First-principles data

[r²SCAN+rVV10] NaTl2HoI6 (R3): DOS effective mass md* of the conduction band = 4.2 m₀, conduction band effective density of states Nc at room temperature = 2.2e+20 per cm³, energy difference between the first and second conduction bands = 0.00 eV, hole mass = 1.7 m₀, hole DOS mass mdh = 4.7 m₀, effective density of states at the valence band edge at room temperature = 2.5e+20 per cm³
[r2SCAN meta-GGA] RbNp(PO4)2 (C2/m, no. 12): DOS effective mass md* of the conduction band = 7.5 m₀, conduction band effective density of states Nc at room temperature = 5.1e+20 per cm³, gap to the next-higher conduction band in the same spin channel = 0.06 eV, energy separation to the opposite-spin conduction band minimum = 0.64 eV, hole mass = 11 m₀, hole DOS mass mdh = 6.8 m₀
[r²SCAN+rVV10] KLaUS4 (Imma, no. 74): DOS effective mass md* of the conduction band = 5.1 m₀, conduction band effective density of states Nc at room temperature = 2.9e+20 per cm³, gap to the next-higher conduction band in the same spin channel = 0.00 eV, hole mass = 3.7 m₀, hole DOS mass mdh = 5.1 m₀, effective density of states at the valence band edge at room temperature = 2.9e+20 per cm³
[r2SCAN meta-GGA] Li3Sc2NpSe6 (C2/m, no. 12): DOS effective mass md* of the conduction band = 1.1 m₀, conduction band effective density of states Nc at room temperature = 3e+19 per cm³, gap to the next-higher conduction band in the same spin channel = 0.01 eV, hole mass = 3.4 m₀, hole DOS mass mdh = 3.0 m₀, effective density of states at the valence band edge at room temperature = 1.3e+20 per cm³